We ran DFT (r2SCAN) on rhombohedral WCo3 in R-3m, rhombohedral and found that its formation energy is 0.1 eV atom⁻¹. We ran DFT-PBEsol on trigonal Pb4ZnSe4Te in P3m1, trigonal and found that its formation energy is -0.5 eV atom⁻¹. We ran DFT (r2SCAN) on tetragonal Au4Cu3Li in I4/mmm, tetragonal and found that its formation energy is -0.2 eV atom⁻¹. When hexagonal CdNi5 in P-62m, hexagonal is calculated with DFT (r2SCAN) (remark: doubtful: it includes the strain energy of another functional's geometry), the formation energy is 0.1 eV atom⁻¹.